Within r²SCAN+rVV10, initially clean m-HfO2(001) after O → 2 F exchange at 0.9 O/nm² (rearranged structure) (1.05 nm² cell) (remark: a rebuilt layer, which a real surface needn't reach) is found to have a valence band maximum of the slab's upper half relative to vacuum of -7.89 eV and a vacuum-referenced CBM projected on the upper half of the slab of -3.05 eV.
Within r²SCAN+rVV10, AlN(0001) with 6.0 × 10¹⁴ HF/cm² adsorbed on an initial termination of 75% Al–NH2 and 25% Al–NH3 (1.00 nm² cell) (remark: the polar slab has an unscreened field) is found to have a valence band maximum of the slab's upper half relative to vacuum of -5.09 eV and a vacuum-referenced CBM projected on the upper half of the slab of -0.77 eV.
the (10-10) face of β-Si3N4, initially adsorbate-free, following HF uptake of 2.3 molecules/nm² (1.32 nm² cell) was studied in r²SCAN+rVV10 (remark: a rebuilt layer, which a real surface needn't reach), where its valence band maximum of the slab's upper half relative to vacuum equals -5.77 eV and its vacuum-referenced CBM projected on the upper half of the slab equals -2.74 eV.
Within HSE06//r²SCAN+rVV10, HF/TiO2(110) (rutile, 7.8 molecules nm⁻² adsorbed on the clean surface) (1.15 nm² cell) (remark: a rebuilt layer, which a real surface needn't reach; sensitive to the slab's thickness) is found to have a valence band maximum of the slab's upper half relative to vacuum of -8.17 eV and a vacuum-referenced CBM projected on the upper half of the slab of -4.62 eV.
Within r²SCAN+rVV10, an initially bare α-Al2O3(0001) slab carrying 5.1 adsorbed HBr per nm² (1.37 nm² cell) is found to have a valence band maximum of the slab's upper half relative to vacuum of -7.92 eV and a vacuum-referenced CBM projected on the upper half of the slab of -2.45 eV.
Within HSE06//r²SCAN+rVV10, a rearranged form of bare β-Ga2O3(010) (1.37 nm² cell) is found to have a valence band maximum of the slab's upper half relative to vacuum of -8.12 eV and a vacuum-referenced CBM projected on the upper half of the slab of -4.31 eV.